First-principles data

Formula & Case & Method & Remark & log10(rate on WC(0001) / rate on Si₃N₄) at 250 °C & log10(rate on WC(0001) / rate on Si₃N₄) at 400 °C \\
\hline
bare WC(0001), ending in W versus amorphous Si3N4 with 4.3 NH2 and 4.3 NH per nm² & initial uptake of MoF6 with no inhibitor, precursor at 10 Pa & transition-state theory on optB88-vdW//r2SCAN+rVV10 (no better than guessing on published processes) & r2SCAN+rVV10 missed its lab check on sticking probabilities; first steps on ideal surfaces, not a film's selectivity; one patch of a glass that a learned potential made; the slab has a lower form; this approach missed its lab check on selectivity; uptake on WC(0001) may be too high & 0.5 & 1.8 \\